First-principles data

HISS run on oxygen vacancy, low-density amorphous InGaZnO₄, 5.24 g/cc, Fermi energy at E_C, chemical potential set by ½O₂ (remark: a learned potential made the glass; not checked against measurements) finished: SD over samples of the formation energy at the ground-state site, q = +2 = 0.32 eV, SD over samples of the formation energy at the ground-state site, q = 0 = 0.17 eV
r2SCAN on PBEsol geometries run on ruthenium monosilicide (RuSi) [Pm-3m], oxygen atoms inserted at random interstitial positions, c = 11.8/100 per lattice site (remark: many defects may have changed form on relaxing; a cell changed shape, which a film might not allow) finished: approximate Si share of the projected DOS at the Fermi level = 7 %, approximate Ru share of the projected DOS at the Fermi level = 89 %, approximate O share of the projected DOS at the Fermi level = 4 %
ωB97M-V//ωB97X-D3(BJ) run on the gas-phase dissociation CFCl2Br⁻ → CFCl2⁻ + Br (remark: not checked against measurements) finished: dissociation energy (T = 0 K) = 1.63 eV
RPBE run on Ru₂Si [Pnma], Ru–Si vacancy pair (remark: the same calculation in r2SCAN missed its lab check on diffusion in compounds; its lowest form is 2 × Ru vacancy plus Ru on Si's site; a lower path may exist) finished: a-axis diffusion barrier = 1.92 eV, sum of defect formation energy and migration barrier along a, stoichiometric crystal at 300 °C = 5.16 eV, activation energy for a-axis migration, measured from the lowest-lying metastable configuration on the path = 1.54 eV, E_sp − E_unrec (∥ a), saddle point minus unreconstructed defect = 1.45 eV, E_m along b = 1.87 eV, activation energy for diffusion along b (formation + migration), stoichiometric crystal at 300 °C = 5.11 eV